With DFT (PBEsol), we obtain for Sc5CuSe2S6 (R3m) a V/N of 21.1 Å3/atom.

With r2SCAN meta-GGA, we obtain for In3Ga3Al4P6Sb4 (Cm) a V/N of 25.3 Å3/atom.